First-principles data

PBEsol predicts that Cu1 Hf1 Ni1 (I4mm, no. 107) has a density of states within about 0.2 eV of the Fermi level of 0.395 states/eV per atom, a mean Fermi velocity of 4.839 10⁵ m/s, a shear modulus (Hill average) of 63.69 GPa, a Young's modulus (Hill average) of 169.3 GPa, an elastic constant C11 of 210.0 GPa and an elastic constant C12 of 151.5 GPa.
PET-OMat-S (machine-learned potential) gives Al2 As1 P1 (R-3m, no. 166) (under biaxial strain of +2.4% in the (0001) plane) a lowest optical phonon at the zone centre (negative if imaginary) of 59.75 cm⁻¹.
PBEsol predicts that CaIrRuGe2 (I-4m2) (remark: without LO-TO splitting) has a top optical phonon of 277 cm⁻¹.
HSE06 predicts that Sr4Zn (I4/mmm) has a lowest optical phonon at the zone centre (negative if imaginary) of 42.00 cm⁻¹.
PBEsol gives Ag2 Mg1 S4 Si1 (Pmn2_1, no. 31) a volume of 21.0 Å³ per atom.
PBEsol predicts that Cu6 S3 Se1 Tl2 (Cm, no. 8) has a volume of 17.6 Å³ per atom.
PBEsol predicts that Ag3 Ba1 Lu2 (P4/mmm, no. 123) has a lowest optical phonon at the zone centre (negative if imaginary) of 43.90 cm⁻¹, a resistivity from phonons at 300 K (in the basal plane) of 17.50 μΩ cm, a resistivity from phonons at 300 K (along c) of 49.93 μΩ cm, an electron-phonon coupling constant λ of 0.354 and an electrons' mean free path at 300 K of 6.666 nm.
LDA predicts that Pt2 Ru4 Ta1 W1 (I4/mmm, no. 139) (remark: doubtful: it includes the strain energy of another functional's geometry) has an energy of formation of -0.33 eV per atom.
r2SCAN predicts that Cd1 O4 Zn3 (P-4m2, no. 115) (uniaxial strain ∥ [001]: +1%, transverse dimensions constant) (remark: without LO-TO splitting) has a top optical phonon of 535 cm⁻¹.
WC predicts that Ca1 Cu4 In1 (F-43m, no. 216) has a volume of 15.2 Å³ per atom.
r2SCAN gives LaYCu2O4 (P-3m1) (1 + 1 superlattice) an energy of formation of -2.56 eV per atom.
HSE12s gives Pt5 Ta1 (P2/m, no. 10) a calculated band gap of 0.00 eV.
HSE06 gives N1 Pt6 Zn2 (Fm-3m, no. 225) a density of states within about 0.2 eV of the Fermi level of 0.472 states/eV per atom.
vdW-DF-cx gives Cr3Si-type Mo3Sn (under biaxial strain of +1.6% in the (110) plane) a density of states within about 0.2 eV of the Fermi level of 0.615 states/eV per atom, an energy relative to the unstrained cell of 9.599 meV/atom and a mean in-plane stress, positive in tension of 5.990 GPa.
r²SCAN+SOC gives C3 Zn2 (C2/m, no. 12) a mean electron mass of 0.86 electron masses.
MACE-MPA-0 (machine-learned potential) gives Ca1 La1 Pt1 Rh1 (Amm2, no. 38) a lowest optical phonon at the zone centre (negative if imaginary) of 61.03 cm⁻¹.
HSE06 gives Li1 Nb1 O3 (P-1, no. 2) a calculated band gap of 5.13 eV. In the lab, Li1 Nb1 O3 (R3c) shows an optical gap of 3.85 eV (single crystal, congruent composition, absorption edge at 322 nm).
PBEsol gives Ag2TlBiI4Br2 (P1) a bulk modulus of 15 GPa.
PET-MAD-S 1.6 (machine-learned potential) gives InGaAl2Sb4 (I-4) a lowest optical phonon at the zone centre (negative if imaginary) of 50.62 cm⁻¹, a mean lattice thermal conductivity at 300 K of 16.87 W/(m K), a lattice thermal conductivity across the c axis at 300 K of 17.53 W/(m K), a lattice thermal conductivity along the c axis at 300 K of 15.54 W/(m K) and a mean lattice thermal conductivity at 300 K with a single isotope of each element of 17.00 W/(m K).
MACE-MPA-0 (machine-learned potential) predicts that Ag3 Al5 (Amm2, no. 38) has a lowest optical phonon at the zone centre (negative if imaginary) of 61.14 cm⁻¹.
HSE06 gives WSnO4 (Pnna) (+2.25% biaxial strain in the (100) plane) an energy relative to the unstrained cell of 7.548 meV/atom and a mean in-plane stress, positive in tension of 3.781 GPa.
PET-MAD-S 1.6 (machine-learned potential) gives Au4 Ca1 Pd2 (I4/mmm, no. 139) a shear modulus (Hill average) of 29.65 GPa, a Young's modulus (Hill average) of 81.66 GPa, an elastic constant C11 of 142.0 GPa, an elastic constant C12 of 103.5 GPa, an elastic constant C13 of 80.34 GPa and an elastic constant C33 of 182.8 GPa.
HSE06 gives W5Cu (P4/mmm) (on the lattice of Nb5Cu) a calculated band gap of 0.00 eV.
PET-OMat-S (machine-learned potential) gives Cu1 Ge1 Ti1 (I4/mmm, no. 139) a shear modulus (Hill average) of 67.36 GPa, a Young's modulus (Hill average) of 172.1 GPa, an elastic constant C11 of 192.7 GPa, an elastic constant C12 of 112.6 GPa, an elastic constant C13 of 78.07 GPa and an elastic constant C33 of 239.5 GPa.
HSE06 predicts that ScCu4Ga (F-43m) has an energy of formation of -0.29 eV per atom.
MACE-MPA-0 (machine-learned potential) predicts that As1 Ba1 Rh2 (R-3m, no. 166) has an elastic constant C44 of 21.09 GPa, a Poisson's ratio (Hill average) of 0.324, a longitudinal speed of sound in a polycrystal of 3.969 km/s, a transverse speed of sound in a polycrystal of 2.026 km/s and an elastic Debye temperature of 237.1 K.
SCAN+rVV10 predicts that Co1 Ir1 Ta10 (C2/m, no. 12) (remark: doubtful: it includes the strain energy of another functional's geometry) has an energy of formation of -0.18 eV per atom.
PBEsol predicts that Cd2 Hg1 Mg2 S5 (Imm2, no. 44) has a static permittivity of 9.7.
PBEsol gives K2NaTa3O9 (P-3m1) a volume of 12.5 Å³ per atom.
LDA predicts that As1 Rb1 S2 (Cc, no. 9) ((010) biaxial strain, ε_∥ = +2%, ε_⊥ = 0) has an energy relative to the unstrained cell of 3.675 meV/atom and a mean in-plane stress, positive in tension of 0.942 GPa.
PBEsol predicts that Hg1 Mg3 O4 (P-4m2, no. 115) has a calculated smallest direct gap of 0.758 eV.
PBEsol gives Cu1 Ga1 Pd2 (Fm-3m, no. 225) a density of states within about 0.2 eV of the Fermi level of 0.433 states/eV per atom and a mean Fermi velocity of 7.000 10⁵ m/s.